DFT results

* CH₃OH* dissociation to CH₂OH* and H* on Ir(111) with 1.9 preadsorbed methylcyclopentadienyl groups per nm², A = 1.61 nm²: rev-vdW-DF2 (remark: this method missed its lab check on clean surfaces' barriers) intrinsic activation energy of the surface step, from the adsorbed reactant 0.76 eV, activation barrier for the back reaction starting from separately adsorbed products 0.88 eV
* the reaction CH3CO* → CH3C* + O* on Rh(100): rev-vdW-DF2 (remark: this method missed its lab check) intrinsic activation energy of the surface step, from the adsorbed reactant 0.96 eV